Q: What does HSE06 give for the vacancy-H pair (V$_{\mathrm{As}}$–H$_{\mathrm{i}}$) in B3 aluminium arsenide (charge-state-specific ground-state geometry) (remark: it may have changed its form; not checked against measurements)?
A: The thermodynamic transition level 0/-1 above the valence band edge for +2% biaxial strain on (001), in the most stable defect orientation is 1.781 eV.

Task: estimate the HSE06 result for the B-B pair (B$_{\mathrm{C}}$–B$_{\mathrm{C}}$) in 3C-carborundum (charge-state-specific ground-state geometry) (remark: a charge isn't stable at this strain; not checked against measurements).
Answer: thermodynamic transition level +1/0 above the valence band edge for +2% biaxial strain on (001), in the most stable defect orientation -0.038 eV and (+1/0) charge transition level above the VBM at -1% strain under uniaxial stress along [110], most favorable defect orientation -0.027 eV

Q: What does HSE06 give for B on Mg's site next to a vacancy of Mg in MgO (space group Fm-3m) (in its lowest form at each charge) (remark: the supercell may bias an open shell's anisotropy; a charge isn't stable at this strain; not checked against measurements)?
A: The thermodynamic transition level 0/-1 above the valence band edge for +2% biaxial strain on (001), in the most stable defect orientation is 0.585 eV.

Q: What does HSE06 give for the Al-B pair (Al$_{\mathrm{C}}$–B$_{\mathrm{C}}$) in diamond (carbon) (charge-state-specific ground-state geometry) (remark: a charge isn't stable at this strain)?
A: The thermodynamic transition level +1/0 above the valence band edge for +2% biaxial strain on (001), in the most stable defect orientation is -0.167 eV, the (+1/0) charge transition level above the VBM at -1% strain under uniaxial stress along [110], most favorable defect orientation is -0.038 eV and the (+1/0) charge transition level above the VBM at +1% strain under uniaxial stress along [110], most favorable defect orientation is -0.016 eV.